Computed values

With PBE, we obtain for NbBi [I4_1md] (-1.6% biaxial strain in the (001) plane) an energy relative to the unstrained cell of 6.287 meV/atom and a mean in-plane stress, positive in tension of -2.251 GPa.

Calculations on CdZnSSe [P3m1] (-1% biaxial strain in the (0001) plane) with PBE yield an energy relative to the unstrained cell of 1.822 meV/atom and a mean in-plane stress, positive in tension of -1.034 GPa.

With PBEsol, we obtain for PtCo2Ni [P3m1] (-2.4% uniaxial strain along [1-100], other dimensions held) (remark: doubtful) an energy relative to the unstrained cell of 9.737 meV/atom.

With r²SCAN, we obtain for Hg2SSe [P-4m2] (+1% uniaxial strain along [001], other dimensions held) an energy relative to the unstrained cell of 0.504 meV/atom and a uniaxial stress, positive in tension of 0.630 GPa.

With Stillinger-Weber (force field), we obtain for HgZn3S4 [P3m1] (+1.5% biaxial strain in the (0001) plane) an energy relative to the unstrained cell of 3.793 meV/atom and a mean in-plane stress, positive in tension of 1.973 GPa.

With PBE, we obtain for GaAlAsSb [R3m] (+3% biaxial strain in the (0001) plane, other dimensions held) (remark: doubtful: it includes the strain energy of another functional's geometry) an energy relative to the unstrained cell of -1.130 meV/atom.

With PBE+SOC, we obtain for GaAl2Sb3 [P3m1] (+2.4% biaxial strain in the (10-10) plane) an energy relative to the unstrained cell of 10.08 meV/atom and a mean in-plane stress, positive in tension of 2.139 GPa.

Calculations on a sheet of MoSe2 (molybdenum(IV) selenide) (-1% biaxial strain in its plane) with revPBE yield an energy relative to the unstrained cell of 2.573 meV/atom and a mean in-plane stress, positive in tension of -1.311 N/m.